First-principles data

1. the gas-phase ion-pair formation e⁻ + MoO2F2 → MoOF2⁺ + O⁻ + e⁻: r2SCAN-D4//ωB97X-D3(BJ) (remark: not checked against measurements) thermochemical threshold at 0 K 14.52 eV
2. gas-phase ion-pair formation e⁻ + GeH2(iPr) → GeH(iPr)⁺ + H⁻ + e⁻: ωB97M-V//ωB97X-D3(BJ) (remark: not checked against measurements) thermochemical threshold at 0 K 9.50 eV